Simulation summary

Ag2HgSiTe3Se (Cm) | r²SCAN+rVV10 | isochoric specific heat at 298 K 0.210 J/(g K)
ThHTeI (R3m, rhombohedral) | r²SCAN+rVV10 | isochoric specific heat at 298 K 0.164 J/(g K)
KTlBr4 (Pnna) | r²SCAN+rVV10 | isochoric specific heat at 298 K 0.260 J/(g K)
HfTiSi2O8 (I-4m2, tetragonal) | r²SCAN | isochoric specific heat at 298 K 0.483 J/(g K)
orthorhombic BaSiO3 | r²SCAN | isochoric specific heat at 298 K 0.414 J/(g K)
Cu2InAlSeS3 (P1, triclinic) | r²SCAN | isochoric specific heat at 298 K 0.406 J/(g K)
C12H12Ag2N8Zn (P-421c, tetragonal) | r²SCAN+rVV10 | isochoric specific heat at 298 K 0.643 J/(g K)
Mg3ZnO4 (Pmmm, orthorhombic) | r²SCAN | isochoric specific heat at 298 K 0.754 J/(g K)
Ca(N2H4)2(BH4)2 (C2/m, monoclinic) | r²SCAN+rVV10 | isochoric specific heat at 298 K 1.68 J/(g K)
Li2MgBr4 (Cmmm, orthorhombic) | r²SCAN | isochoric specific heat at 298 K 0.464 J/(g K)
Ba6SnNb4O18 (R-3m, rhombohedral) | r²SCAN | isochoric specific heat at 298 K 0.365 J/(g K)
CdZn3O4 (Pmn21) | r²SCAN | isochoric specific heat at 298 K 0.436 J/(g K)